Calculations on BaTi4O9 (space group Pmmn) with revPBE+D3 yield a heat of formation of -3.00 eV atom⁻¹.
In experiments on ZnCr2Se4 (Fd-3m), the ordered moment is 3 μB (for Cr, 4.2 K). With optB88-vdW, we obtain for ZnCr2Se4 (space group Fd-3m) a Cr spin moment of 2.84 Bohr magnetons.